Simulation summary

When the band of the Ge-H stretch of GeH bonded to three Si (one mode per cell) at the reacting site before the step I* + H* → HI(g) (at facing atoms of two dimer rows (Si-I and Ge-H)) on otherwise H-passivated Si(001)-(2×1) surface (2.4 nm² cell) is calculated with PBEsol (remark: not checked against measurements), the infrared intensity (per cell, field normal to the surface) is 14 km/mol.

When the band of the O-H stretch of hydrogen-bonded OH bonded to Si (the highest in wavenumber of 3 such; one mode per cell) at the reacting site before the step O-H* + SiMe3Cl → O-SiMe3* + HCl on amorphous SiO2 surface carrying 4.1 × 10¹⁴ OH/cm² (1.5 nm² cell) is calculated with r2SCAN+rVV10 (remark: not checked against measurements; one small patch, and a learned potential made the glass), the infrared intensity (per cell, field normal to the surface) is 4.9 km/mol.